{"formula": "trigonal Ni3Ag2Cu3Al4", "sg": "P3m1, #156", "xc": "MACE-MPA-0 (machine-learned potential)", "shear modulus (Hill average) [GPa]": 28.09, "Young's modulus (Hill average) [GPa]": 78.11, "elastic constant C11 [GPa]": 221.4, "elastic constant C12 [GPa]": 102.8, "elastic constant C13 [GPa]": 80.77, "elastic constant C33 [GPa]": 136.2}
{"formula": "NbWAl10", "sg": "P312", "xc": "PET-OMat-S (machine-learned potential)", "shear modulus (Hill average) [GPa]": 90.96, "Young's modulus (Hill average) [GPa]": 213.8, "elastic constant C11 [GPa]": 211.9, "elastic constant C12 [GPa]": 45.56, "elastic constant C13 [GPa]": 60.76, "elastic constant C33 [GPa]": 232.6}
{"formula": "hexagonal Na2MgHg", "sg": "P63/mmc, #194", "xc": "PET-MAD-S 1.6 (machine-learned potential)", "shear modulus (Hill average) [GPa]": 7.57, "Young's modulus (Hill average) [GPa]": 20.31, "elastic constant C11 [GPa]": 35.96, "elastic constant C12 [GPa]": 25.15, "elastic constant C13 [GPa]": 11.97, "elastic constant C33 [GPa]": 28.02}
{"formula": "orthorhombic WHfSi2", "sg": "Pmc21, #26", "xc": "SevenNet-0 (machine-learned potential)", "shear modulus (Hill average) [GPa]": 49.49, "Young's modulus (Hill average) [GPa]": 136.6, "Poisson's ratio (Hill average)": 0.380, "longitudinal speed of sound in a polycrystal [km/s]": 4.810, "transverse speed of sound in a polycrystal [km/s]": 2.114, "elastic Debye temperature [K]": 283.8}
{"formula": "1T-hafnium disulfide", "xc": "LDA", "shear modulus (Hill average) [GPa]": 35.28, "Young's modulus (Hill average) [GPa]": 85.63, "elastic constant C11 [GPa]": 159.2, "elastic constant C12 [GPa]": 30.77, "elastic constant C13 [GPa]": 13.48}
{"formula": "trigonal YAgZnP2", "sg": "P3m1, #156", "xc": "PET-MAD-S 1.6 (machine-learned potential)", "shear modulus (Hill average) [GPa]": 17.39, "Young's modulus (Hill average) [GPa]": 48.84, "elastic constant C11 [GPa]": 141.6, "elastic constant C12 [GPa]": 63.00, "elastic constant C13 [GPa]": 51.25, "elastic constant C33 [GPa]": 148.6}
{"formula": "orthorhombic InScAlAs3", "sg": "Imm2, #44", "xc": "PET-OMAD-S (machine-learned potential)", "shear modulus (Hill average) [GPa]": 12.46, "Young's modulus (Hill average) [GPa]": 34.99}
{"formula": "As2SeTe2", "sg": "R3m", "xc": "PBE+D4", "shear modulus (Hill average) [GPa]": 32.31, "Young's modulus (Hill average) [GPa]": 79.93, "energy relative to the C2/m structure [meV/atom]": -52.86, "Poisson's ratio (Hill average)": 0.237}